Task: estimate the GGA-PBEsol result for the (10-11) surface of Mg4YCu2 [R-3m] (4.1 Å film).
Answer: work function φ 3.47 eV

Q: What does HSE give for mercury on the gallium site (4-fold site) in intermetallic Ca$_2$AgGa$_3$Al$_4$ [C222, no. 21] (substituted fraction x = 1/9)?
A: The substitution energy E$_{sub}$ is 0.28 eV.

Q: What does HSE give for the (100) intermetallic TiV$_5$ surface [Cmmm, no. 65] (8.6 Å slab)?
A: The near-Fermi-level density of states (DOS, window half-width ≈ 0.2 eV) is 0.901 states/eV per atom.

Q: What does r²SCAN give for a neutral nitrogen interstitial defect in barium magnesium germanide Ba$_2$Mg$_6$Ge$_3$ [P31m, no. 157] (33 atoms per supercell, pure elements as reference)?
A: The E$_{form}$ is -1.34 eV.

Task: estimate the r2SCAN+rVV10 result for a neutral hydrogen interstitial defect in yttrium zirconium nitride YZr$_5$N$_6$ [C2/m, no. 12] (36-atom simulation cell).
Answer: near-Fermi-level density of states (DOS, window half-width ≈ 0.4 eV) 0.292 states/eV per atom

Task: estimate the MACE-MPA-0+D3(BJ) (machine-learned potential) result for a neutral hafnium-on-cadmium antisite (site 3 of 3) in cadmium gallium hafnium oxide Cd$_3$Ga$_2$HfO$_8$ [Cm, no. 8] (28 atoms per supercell, pure elements as reference).
Answer: E$_{form}$ -4.79 eV

Q: What does HSE give for the (110) intermetallic LaYAg$_2$ surface [Fm$\bar{3}$m, no. 225] (13.0 Å slab)?
A: The work function φ is 2.97 eV.

Task: estimate the HSE result for the (010) ZnCd$_3$Se$_3$Te surface [Cm, no. 8] (10.7 Å slab).
Answer: ionization potential (IP) 6.13 eV

Q: What does rev-vdW-DF2 give for Ta2WTe4S2 [Cm]?
A: The near-Fermi-level density of states (DOS, window half-width ≈ 0.4 eV) is 0.315 states/eV per atom.

Q: What does r2SCAN+rVV10 give for a (111)-oriented surface of nickel indium carbide Ni$_6$In$_2$C [Fm$\bar{3}$m, no. 225] (4.3 Å slab)?
A: The work function φ is 4.98 eV.

Q: What does r²SCAN give for the (100) surface of BaRhGe3 [I4mm] (11.3 Å film)?
A: The γ$_{surf}$ is 0.82 J/m2.

Task: estimate the GGA-PBEsol result for the (100) surface of Zr4TaC4 [I4/m] (14.5 Å film).
Answer: near-Fermi-level density of states (DOS, window half-width ≈ 0.2 eV) 0.486 states/eV per atom

Task: estimate the r2SCAN0 result for iron on the platinum site in 1T-PtS$_2$ (5.56% Fe doping).
Answer: maximum site-projected spin moment 1.226 μB

Q: What does GGA-PBEsol give for the iron cobalt nickel boride FeCoNi$_6$B$_4$ [Amm2, no. 38]?
A: The heat of formation is -0.32 eV per atom.

Q: What does HSE give for platinum on the cadmium site in cadmium arsenide CdAs$_2$ [I4$_1$22, no. 98] (substituted fraction x = 1/8)?
A: The theoretical largest gap near E$_F$ is 0.701 eV and the theoretical energy gap between occupied and unoccupied states is 0.701 eV.
Measurements on undoped CdAs2 (I4122) find a band gap of 1.0 eV (298 K).

Q: What does GGA-PBEsol give for sulfur on the tellurium site (site 1 of 2) in cesium lanthanum telluride CsLaTe$_2$ [R3m, no. 160] (substituted fraction x = 1/14)?
A: The substitution energy E$_{sub}$ is -0.76 eV.

Q: What does GGA-PBEsol give for a (11$\bar{2}$0)-oriented surface of magnesium hafnium indium nitride MgHf$_4$InN$_2$ [P$\bar{6}$m2, no. 187] (8.0 Å slab)?
A: The work function φ is 3.43 eV.

Q: What does HISS give for the (110) Sn$_2$Pb$_3$S$_4$Se surface [I4mm, no. 107] (11.7 Å slab)?
A: The ionization potential (IP) is 4.30 eV.

Q: What does HISS give for SrHf14Si9 [P1] (far pair)?
A: The near-Fermi-level density of states (DOS, window half-width ≈ 0.4 eV) is 0.381 states/eV per atom.

Q: What does WC give for Ru substituting for Ge in MnCo2Ge [Fm-3m] (1 in 8)?
A: The near-Fermi-level density of states (DOS, window half-width ≈ 0.4 eV) is 0.581 states/eV per atom, the spin polarization around the Fermi energy is 22.06 %, the total magnetization of the cell is 42.66 μB and the maximum site-projected spin moment is 2.941 μB.

Q: What does PET-OMat-S (machine-learned potential) give for Ta4Nb5 [P-3m1] (remark: without LO-TO splitting)?
A: The top zone-centre optical mode is 186 1/cm.

Task: estimate the HSE result for Ta$_2$Hf$_2$MoZr$_3$C$_4$N$_4$ [C2/m, no. 12].
Answer: theoretical E$_{gap}$ 0.00 eV

Task: estimate the GGA-PBEsol result for the (110) Li$_2$BrI surface [I$\bar{4}$2d, no. 122] (6.4 Å slab).
Answer: γ$_{surf}$ 0.18 J/m2

Q: What does r²SCAN give for a neutral carbon vacancy in ZrHf$_4$CN$_4$ [I4mm, no. 107] (50-atom simulation cell)?
A: The near-Fermi-level density of states (DOS, window half-width ≈ 0.4 eV) is 0.276 states/eV per atom.